## (101) surface of α-cristobalite SiO₂ with 4.9 Q³ silanols per nm², reaction O-Zr(C5H5)(NMe2)2* + NH3 → O-Zr(NH2)(NMe2)2* + CpH (co-reactant's ligand exchange; following O-H* + ZrCp(NMe2)3 → O-Zr(C5H5)(NMe2)2* + HNMe2; the grafted Zr is bonded to one O of the surface), 1.63 nm² cell
rev-vdW-DF2//r²SCAN+rVV10 results
remark: r2SCAN+rVV10 missed its lab check on barriers; a barrierless path may exist; a higher saddle may lie on the way
transition-state energy above the adsorbed reactants: 1.53 eV
barrier height measured from the separated reactants: 0.89 eV
reverse activation energy relative to the adsorbed products: 0.37 eV
overall barrier height including desorption, max(Ej − Ei) over all states i and later states j: 1.66 eV

## NH₂/NH-terminated β-Si₃N₄(0001) (6.0 and 6.0 nm⁻², respectively), reaction N-H* + B(NMe2)3 → N-B(NMe2)2* + HNMe2 (first ligand exchange), 1.50 nm² cell
r²SCAN+rVV10 results
remark: this method missed its lab check on barriers
transition-state energy above the adsorbed reactants: 2.13 eV
barrier height measured from the separated reactants: 1.33 eV
reverse activation energy relative to the adsorbed products: 1.75 eV
overall barrier height including desorption, max(Ej − Ei) over all states i and later states j: 2.13 eV